First-principles data

1. LiGa2Al3Te2Se6 (C2): r2SCAN+rVV10 E_form -0.8 eV atom⁻¹